Computed values

* Ru3AuAl4 (space group Pmmm): r²SCAN imaginary dielectric function ε2 (interband only) at 3 eV 11, imaginary dielectric function ε2 (interband only) at 5 eV 6.6
* tetragonal Al4PdSc5 (space group P4/mmm): r²SCAN imaginary dielectric function ε2 (interband only) at 0.5 eV 25, imaginary dielectric function ε2 (interband only) at 0.75 eV 29, imaginary dielectric function ε2 (interband only) at 1 eV 26, imaginary dielectric function ε2 (interband only) at 1.25 eV 29, imaginary dielectric function ε2 (interband only) at 1.5 eV 31, imaginary dielectric function ε2 (interband only) at 2 eV 25
* orthorhombic Au8Ca2GaZn3 (space group C222): r²SCAN imaginary dielectric function ε2 (interband only) at 3 eV 7.7, imaginary dielectric function ε2 (interband only) at 5 eV 5.0
* tetragonal Au4La2MgSn3 (space group P-4m2): r²SCAN imaginary dielectric function ε2 (interband only) at 0.5 eV 62, imaginary dielectric function ε2 (interband only) at 0.75 eV 34, imaginary dielectric function ε2 (interband only) at 1 eV 27, imaginary dielectric function ε2 (interband only) at 1.25 eV 18, imaginary dielectric function ε2 (interband only) at 1.5 eV 18, imaginary dielectric function ε2 (interband only) at 2 eV 18
* orthorhombic Ir2LaP (space group Cmcm): r²SCAN imaginary dielectric function ε2 (interband only) at 0.5 eV 21, imaginary dielectric function ε2 (interband only) at 0.75 eV 23, imaginary dielectric function ε2 (interband only) at 1 eV 19, imaginary dielectric function ε2 (interband only) at 1.25 eV 18, imaginary dielectric function ε2 (interband only) at 1.5 eV 21, imaginary dielectric function ε2 (interband only) at 2 eV 20
* Ti8C3N4 (space group C2/m): r²SCAN imaginary dielectric function ε2 (interband only) at 3 eV 11, imaginary dielectric function ε2 (interband only) at 5 eV 9.0
* Ca2Ni3Ge2 (space group Pmma): r²SCAN imaginary dielectric function ε2 (interband only) at 0.5 eV 54, imaginary dielectric function ε2 (interband only) at 0.75 eV 28, imaginary dielectric function ε2 (interband only) at 1 eV 25, imaginary dielectric function ε2 (interband only) at 1.25 eV 31, imaginary dielectric function ε2 (interband only) at 1.5 eV 24, imaginary dielectric function ε2 (interband only) at 2 eV 14
* tetragonal Ba2Ga3MgPt4 (space group P-4m2): r²SCAN imaginary dielectric function ε2 (interband only) at 3 eV 8.1, imaginary dielectric function ε2 (interband only) at 5 eV 5.2
* tetragonal Ga2Pt9Ti (space group P4/mmm): r²SCAN imaginary dielectric function ε2 (interband only) at 3 eV 22, imaginary dielectric function ε2 (interband only) at 5 eV 6.6
* tetragonal AlAu6Ge (space group I4/mmm): r²SCAN imaginary dielectric function ε2 (interband only) at 0.5 eV 80, imaginary dielectric function ε2 (interband only) at 0.75 eV 39, imaginary dielectric function ε2 (interband only) at 1 eV 30, imaginary dielectric function ε2 (interband only) at 1.25 eV 31, imaginary dielectric function ε2 (interband only) at 1.5 eV 26, imaginary dielectric function ε2 (interband only) at 2 eV 21
* MgAgGa4 (space group P2/m): r²SCAN imaginary dielectric function ε2 (interband only) at 0.5 eV 131, imaginary dielectric function ε2 (interband only) at 0.75 eV 79, imaginary dielectric function ε2 (interband only) at 1 eV 59, imaginary dielectric function ε2 (interband only) at 1.25 eV 45, imaginary dielectric function ε2 (interband only) at 1.5 eV 36, imaginary dielectric function ε2 (interband only) at 2 eV 25
* tetragonal CPtRuY2 (space group P4/mmm): r²SCAN imaginary dielectric function ε2 (interband only) at 3 eV 10, imaginary dielectric function ε2 (interband only) at 5 eV 6.9
* rhombohedral As3La8NSe4 (space group R-3m): r2SCAN+rVV10 imaginary dielectric function ε2 (interband only) at 0.5 eV 22, imaginary dielectric function ε2 (interband only) at 0.75 eV 12, imaginary dielectric function ε2 (interband only) at 1 eV 4.9, imaginary dielectric function ε2 (interband only) at 1.25 eV 2.5, imaginary dielectric function ε2 (interband only) at 1.5 eV 1.4, imaginary dielectric function ε2 (interband only) at 2 eV 1.2
* tetragonal BiPd5Sb (space group P4/mmm): r²SCAN imaginary dielectric function ε2 (interband only) at 3 eV 11, imaginary dielectric function ε2 (interband only) at 5 eV 6.1
* HfZr2Bi3 (space group Cmcm): r2SCAN+rVV10 imaginary dielectric function ε2 (interband only) at 3 eV 18, imaginary dielectric function ε2 (interband only) at 5 eV 12
* tetragonal GaPd6Sn (space group P4/mmm): r²SCAN imaginary dielectric function ε2 (interband only) at 0.5 eV 27, imaginary dielectric function ε2 (interband only) at 0.75 eV 24, imaginary dielectric function ε2 (interband only) at 1 eV 23, imaginary dielectric function ε2 (interband only) at 1.25 eV 34, imaginary dielectric function ε2 (interband only) at 1.5 eV 44, imaginary dielectric function ε2 (interband only) at 2 eV 36
* monoclinic C5Ti6 (space group C2/m): r²SCAN imaginary dielectric function ε2 (interband only) at 3 eV 16, imaginary dielectric function ε2 (interband only) at 5 eV 11
* pyrite-type PbO2 (space group Pa-3): r²SCAN imaginary dielectric function ε2 (interband only) at 3 eV 3.1, imaginary dielectric function ε2 (interband only) at 5 eV 6.6
* Zr3TiC2Sb2 (space group P3m1): r²SCAN imaginary dielectric function ε2 (interband only) at 0.5 eV 41, imaginary dielectric function ε2 (interband only) at 0.75 eV 35, imaginary dielectric function ε2 (interband only) at 1 eV 29, imaginary dielectric function ε2 (interband only) at 1.25 eV 26, imaginary dielectric function ε2 (interband only) at 1.5 eV 28, imaginary dielectric function ε2 (interband only) at 2 eV 17
* rhombohedral N4PtSr8 (space group R-3m): r2SCAN+rVV10 imaginary dielectric function ε2 (interband only) at 3 eV 6.7, imaginary dielectric function ε2 (interband only) at 5 eV 2.8
* orthorhombic Ba2Ga3Sn (space group Fmmm): r²SCAN imaginary dielectric function ε2 (interband only) at 3 eV 14, imaginary dielectric function ε2 (interband only) at 5 eV 7.7
* Heusler CuRh2Sn: r²SCAN imaginary dielectric function ε2 (interband only) at 0.5 eV 16, imaginary dielectric function ε2 (interband only) at 0.75 eV 20, imaginary dielectric function ε2 (interband only) at 1 eV 23, imaginary dielectric function ε2 (interband only) at 1.25 eV 25, imaginary dielectric function ε2 (interband only) at 1.5 eV 24, imaginary dielectric function ε2 (interband only) at 2 eV 19
* orthorhombic Ca3Ge4Ir4 (space group Immm): r²SCAN imaginary dielectric function ε2 (interband only) at 0.5 eV 53, imaginary dielectric function ε2 (interband only) at 0.75 eV 40, imaginary dielectric function ε2 (interband only) at 1 eV 24, imaginary dielectric function ε2 (interband only) at 1.25 eV 21, imaginary dielectric function ε2 (interband only) at 1.5 eV 19, imaginary dielectric function ε2 (interband only) at 2 eV 20
* tetragonal CdSc5Zn4 (space group P4/mmm): r²SCAN imaginary dielectric function ε2 (interband only) at 0.5 eV 19, imaginary dielectric function ε2 (interband only) at 0.75 eV 6.0, imaginary dielectric function ε2 (interband only) at 1 eV 7.6, imaginary dielectric function ε2 (interband only) at 1.25 eV 19, imaginary dielectric function ε2 (interband only) at 1.5 eV 22, imaginary dielectric function ε2 (interband only) at 2 eV 16
* monoclinic Bi2Mg (space group C2/m): r2SCAN+rVV10 imaginary dielectric function ε2 (interband only) at 3 eV 14, imaginary dielectric function ε2 (interband only) at 5 eV 5.2
* hexagonal AuN2SnTi4 (space group P-6m2): r²SCAN imaginary dielectric function ε2 (interband only) at 0.5 eV 78, imaginary dielectric function ε2 (interband only) at 0.75 eV 54, imaginary dielectric function ε2 (interband only) at 1 eV 52, imaginary dielectric function ε2 (interband only) at 1.25 eV 36, imaginary dielectric function ε2 (interband only) at 1.5 eV 24, imaginary dielectric function ε2 (interband only) at 2 eV 23
* La5Ir2AgIn2 (space group P4/mbm): r²SCAN imaginary dielectric function ε2 (interband only) at 3 eV 13, imaginary dielectric function ε2 (interband only) at 5 eV 6.8
* monoclinic Ga2Pd8Si (space group C2/m): r²SCAN imaginary dielectric function ε2 (interband only) at 3 eV 11, imaginary dielectric function ε2 (interband only) at 5 eV 6.0
* tetragonal GeNi4P3Y2 (space group P4mm): r²SCAN imaginary dielectric function ε2 (interband only) at 3 eV 11, imaginary dielectric function ε2 (interband only) at 5 eV 8.4
* rhombohedral B2Ca3Ir7 (space group R-3m): r²SCAN imaginary dielectric function ε2 (interband only) at 3 eV 10, imaginary dielectric function ε2 (interband only) at 5 eV 6.0
* tetragonal InSeSn (space group I4/mmm): r2SCAN+rVV10 imaginary dielectric function ε2 (interband only) at 0.5 eV 25, imaginary dielectric function ε2 (interband only) at 0.75 eV 23, imaginary dielectric function ε2 (interband only) at 1 eV 29, imaginary dielectric function ε2 (interband only) at 1.25 eV 26, imaginary dielectric function ε2 (interband only) at 1.5 eV 19, imaginary dielectric function ε2 (interband only) at 2 eV 23
* tetragonal NbNiPtRh (space group I-4m2): r²SCAN imaginary dielectric function ε2 (interband only) at 3 eV 36, imaginary dielectric function ε2 (interband only) at 5 eV 8.8